Task: estimate the r²SCAN result for RbCuCrS3 (Cmcm).
Answer: net magnetic moment 0.35 μB/atom

Task: estimate the the Bethe-Salpeter equation (on r2SCAN's bands) result for Li2SiF6 (P-31m).
Answer: binding energy of the lowest singlet exciton by the Bethe-Salpeter equation 2.238 eV, height of the first bright exciton above the lowest singlet 287 meV, total oscillator strength of the first bright exciton 5.45 per nm³, best-polarised oscillator strength of the first bright exciton 16.3 per nm³ and height of the lowest singlet exciton above the lowest triplet 429.5 meV